DFT results

S substituting for O paired with a H interstitial (S_O–H_i) in monoclinic HfO2 (O site with 3 Hf ligands, mean bond length 2.08 Å, net spin moment 1 μB when the charge is 0 and 0 μB when it is -1) was studied in DFT (r2SCAN) (remark: one charge is never the lowest (negative U); such values missed their lab check), where its lattice relaxation energy in charge state 0, starting from the relaxed structure of charge state -1 equals 1.33 eV, its Huang–Rhys factor S for relaxation in charge state 0 from the geometry of charge state -1 equals 46, its effective phonon energy ħΩ in charge state 0, along the 0/-1 configuration coordinate equals 24 meV, its lattice relaxation energy in charge state -1, starting from the relaxed structure of charge state 0 equals 1.78 eV, its Huang–Rhys factor S for relaxation in charge state -1 from the geometry of charge state 0 equals 56 and its effective phonon energy ħΩ in charge state -1, along the 0/-1 configuration coordinate equals 28 meV.